First-principles data

Rb2ZrCl4Br2 [I4/m], hafnium-on-zirconium substitution (HfZr), sublattice concentration 1/4
functional: r²SCAN
lattice constant a: 7.287 Å
lattice constant c: 10.66 Å
mean distance from the doped site to its 6 nearest neighbours: 2.502 Å
change in volume per atom: -0.252 %